{"compound": "amorphous InGaZnO4", "system": "Ga atom (bonded to 4 O; 3.63 Å from the defect) at interstitial H (charge -1; as a hydroxyl; nearest metals Zn at 2.3 Å, In at 2.4 Å, Zn at 2.4 Å, Zn at 2.5 Å and Zn at 2.8 Å)", "method": "LAK on r²SCAN geometries", "remark": "such values missed their lab check; a learned potential made the glass; it may ionize in a larger cell; metals trap two of the electrons, and in HSE06 such forms are almost never as stable as charge +1; includes a lasting rearrangement of the glass", "gallium-71 quadrupolar coupling C_Q [MHz]": -11.0}
{"compound": "amorphous Ga2O3", "system": "Ga atom (bonded to 5 O; 3.48 Å from the defect) at an O vacancy holding two H (charge +2; as one H on metal and a hydroxyl; the missing O was bonded to 3 Ga; nearest metals Ga at 1.8 Å, Ga at 1.9 Å, Ga at 2.4 Å, Ga at 3.1 Å and Ga at 3.5 Å)", "method": "HSE06 on r²SCAN geometries", "remark": "such values missed their lab check; a learned potential made the glass", "gallium-71 quadrupolar coupling C_Q [MHz]": -17.2}